compound, system, functional, remark, result
gaseous MoCp2H2, name: bis(cyclopentadienyl)dihydridomolybdenum, ωB97X-D3(BJ), -, zero-point energy 5.116 eV
gaseous TeO2Br2, name: dibromodioxotellurium, ωB97X-D3(BJ), -, zero-point energy 0.204 eV; lowest harmonic wavenumber ν̃_min 87 1/cm; highest vibrational frequency in the harmonic approximation 938 1/cm
gaseous PO2⁻, "singlet, anion of: phosphorus dioxide", ωB97X-D3(BJ), -, zero-point energy 0.175 eV
gaseous ZrOBr⁻, "singlet, anion of: bromooxozirconium", ωB97X-D3(BJ), -, zero-point energy 0.081 eV
gaseous BBrI2⁺, "doublet, rearranged, cation of: bromodiiodoborane", ωB97X-D3(BJ), -, zero-point energy 0.145 eV
gaseous GeHBr3⁻, "doublet, anion of: tribromogermane", ωB97X-D3(BJ), -, zero-point energy 0.264 eV; lowest harmonic wavenumber ν̃_min 30 1/cm; highest vibrational frequency in the harmonic approximation 2054 1/cm
gaseous RuF(CO)⁺, "triplet, cation of: carbonylfluororuthenium", ωB97X-D3(BJ), a ground state's spin is unsure, zero-point energy 0.274 eV
gaseous CF3Br⁺, "doublet, cation of: bromotrifluoromethane", ωB97X-D3(BJ), a structure keeps a stray imaginary mode, zero-point energy 0.378 eV; highest vibrational frequency in the harmonic approximation 1472 1/cm
gaseous PEt2⁺, "singlet, cation of: diethylphosphorus", ωB97X-D3(BJ), -, zero-point energy 3.595 eV
gaseous SiH2(NCO)⁺, "singlet, cation of: dihydrido(isocyanato)silicon", ωB97X-D3(BJ), -, zero-point energy 0.822 eV; highest vibrational frequency in the harmonic approximation 2439 1/cm
gaseous SiFCl2I⁺, "doublet, cation of: dichlorofluoroiodosilane", ωB97X-D3(BJ), -, zero-point energy 0.211 eV; lowest harmonic wavenumber ν̃_min 64 1/cm; highest vibrational frequency in the harmonic approximation 1003 1/cm
gaseous SiBr(OMe)2, name: bromodimethoxosilicon, ωB97X-D3(BJ), -, zero-point energy 2.373 eV